Relaxed structures from a DFT study of the reaction HI* → H* + I* on Ir(111) precovered with 1.9 (Cp) per nm²

They can include metastable forms and reference structures, such as a clean host or a free molecule. Learned potentials proposed many of the starting structures, and made any amorphous part.

A slab (C15H15Ir150), relaxed in rev-vdW-DF2 with the first 100 atoms held:
180
Lattice="13.643 0 0 -6.8215 11.8152 0 0 0 30" pbc="T T F"
Ir 1.364 0.788 6
Ir 4.093 0.788 6
Ir 6.821 0.788 6
Ir 9.55 0.788 6
Ir 12.279 0.788 6
Ir 0 3.151 6
Ir 2.729 3.151 6
Ir 5.457 3.151 6
Ir 8.186 3.151 6
Ir 10.914 3.151 6
Ir -1.364 5.514 6
Ir 1.364 5.514 6
Ir 4.093 5.514 6
Ir 6.822 5.514 6
Ir 9.55 5.514 6
Ir -2.729 7.877 6
Ir 0 7.877 6
Ir 2.729 7.877 6
Ir 5.457 7.877 6
Ir 8.186 7.877 6
Ir -4.093 10.24 6
Ir -1.364 10.24 6
Ir 1.364 10.24 6
Ir 4.093 10.24 6
Ir 6.822 10.24 6
Ir 0 0 8.228
Ir 2.729 0 8.228
Ir 5.457 0 8.228
Ir 8.186 0 8.228
Ir 10.914 0 8.228
Ir -1.364 2.363 8.228
Ir 1.364 2.363 8.228
Ir 4.093 2.363 8.228
Ir 6.822 2.363 8.228
Ir 9.55 2.363 8.228
Ir -2.729 4.726 8.228
Ir 0 4.726 8.228
Ir 2.729 4.726 8.228
Ir 5.457 4.726 8.228
Ir 8.186 4.726 8.228
Ir -4.093 7.089 8.228
Ir -1.364 7.089 8.228
Ir 1.364 7.089 8.228
Ir 4.093 7.089 8.228
Ir 6.821 7.089 8.228
Ir -5.457 9.452 8.228
Ir -2.729 9.452 8.228
Ir 0 9.452 8.228
Ir 2.729 9.452 8.228
Ir 5.457 9.452 8.228
Ir 0 1.575 10.456
Ir 2.729 1.575 10.456
Ir 5.457 1.575 10.456
Ir 8.186 1.575 10.456
Ir 10.914 1.575 10.456
Ir -1.364 3.938 10.456
Ir 1.364 3.938 10.456
Ir 4.093 3.938 10.456
Ir 6.822 3.938 10.456
Ir 9.55 3.938 10.456
Ir -2.729 6.301 10.456
Ir 0 6.301 10.456
Ir 2.729 6.301 10.456
Ir 5.457 6.301 10.456
Ir 8.186 6.301 10.456
Ir -4.093 8.665 10.456
Ir -1.364 8.665 10.456
Ir 1.364 8.665 10.456
Ir 4.093 8.665 10.456
Ir 6.821 8.665 10.456
Ir -5.457 11.027 10.456
Ir -2.729 11.027 10.456
Ir 0 11.027 10.456
Ir 2.729 11.027 10.456
Ir 5.457 11.027 10.456
Ir 1.364 0.788 12.684
Ir 4.093 0.788 12.684
Ir 6.821 0.788 12.684
Ir 9.55 0.788 12.684
Ir 12.279 0.788 12.684
Ir 0 3.151 12.684
Ir 2.729 3.151 12.684
Ir 5.457 3.151 12.684
Ir 8.186 3.151 12.684
Ir 10.914 3.151 12.684
Ir -1.364 5.514 12.684
Ir 1.364 5.514 12.684
Ir 4.093 5.514 12.684
Ir 6.822 5.514 12.684
Ir 9.55 5.514 12.684
Ir -2.729 7.877 12.684
Ir 0 7.877 12.684
Ir 2.729 7.877 12.684
Ir 5.457 7.877 12.684
Ir 8.186 7.877 12.684
Ir -4.093 10.24 12.684
Ir -1.364 10.24 12.684
Ir 1.364 10.24 12.684
Ir 4.093 10.24 12.684
Ir 6.822 10.24 12.684
Ir 0.004 -0.001 14.903
Ir 2.732 0 14.914
Ir 10.9 -0.001 14.915
Ir -1.365 2.37 14.902
Ir 1.378 2.357 14.91
Ir 4.079 2.353 14.901
Ir 6.824 2.36 14.895
Ir 9.553 2.375 14.908
Ir -2.729 4.729 14.913
Ir -0.01 4.723 14.904
Ir 2.725 4.726 14.891
Ir 5.457 4.726 14.893
Ir 8.205 4.72 14.904
Ir -4.079 7.084 14.909
Ir -1.377 7.085 14.915
Ir 1.358 7.106 14.915
Ir 4.088 7.1 14.899
Ir 6.823 7.093 14.894
Ir 0.012 9.446 14.908
Ir -5.455 9.461 14.902
Ir -2.722 9.465 14.915
Ir 2.724 9.456 14.914
Ir 5.45 9.456 14.898
Ir -1.378 11.806 14.91
Ir 1.38 11.806 14.91
Ir 5.488 1.6 17.045
Ir 8.147 6.32 17.045
Ir -0.015 11.04 17.045
Ir -0.019 1.588 17.051
Ir 8.163 1.588 17.069
Ir 10.919 1.564 17.057
Ir 6.8 3.933 17.07
Ir 1.373 3.952 17.07
Ir 4.095 3.966 17.075
Ir 0.016 6.303 17.061
Ir 2.731 6.265 17.055
Ir 5.464 6.296 17.074
Ir 4.122 8.648 17.141
Ir -4.098 8.65 17.052
Ir -1.367 8.666 17.069
Ir 6.819 8.653 17.072
Ir 5.477 11.042 17.055
Ir -1.341 3.926 17.156
Ir -5.488 11.012 17.155
Ir 2.721 1.607 17.265
Ir 9.523 3.92 17.269
Ir -2.725 6.325 17.275
Ir 1.352 8.645 17.273
Ir -2.715 11.01 17.274
Ir 2.734 11.053 17.276
C -1.862 4.225 19.199
C 3.623 8.945 19.19
C -4.97 11.32 19.198
C 4.197 0 19.311
C 2.047 0.986 19.272
C 3.452 1.29 19.308
C 10.404 3.646 19.275
C 9.432 4.706 19.312
C -2.065 5.705 19.278
C 10.171 6 19.313
C 2.248 8.365 19.271
C 1.276 9.424 19.317
C 3.421 10.424 19.272
C -3.589 10.749 19.276
C 2.013 10.72 19.316
H 1.275 1.645 19.671
H 3.875 2.198 19.739
H 10.226 2.647 19.674
H 8.436 4.614 19.746
H -1.297 6.364 19.686
H 2.075 7.362 19.666
H -3.406 9.754 19.684
H 4.192 11.084 19.672
H -1.09 3.785 19.843
H -3.905 6.9 19.751
H 4.402 8.5 19.821
H 0.286 9.329 19.764
H -5.739 10.876 19.841
H 1.588 11.622 19.759
H -1.63 11.734 19.752
